Q: What does HSE06 on r2SCAN geometries give for a Zn atom (bonded to 4 O; to 5 O without the defect; 2.55 Å from the defect) at an O vacancy holding one H (charge -1; as H on metal; the missing O was bonded to 2 In and 1 Zn; nearest metals In at 1.6 Å, In at 1.8 Å, Zn at 2.2 Å, Zn at 2.6 Å and In at 3.4 Å) in low-density a-InGaZnO4 (ρ = 5.24 g/cm³) (remark: such values missed their lab check; a learned potential made the glass; metals trap two of the electrons, and in HSE06 such forms are almost never as stable as charge +1)?
A: The ⁶⁷Zn quadrupolar coupling constant C_Q is -22.1 MHz.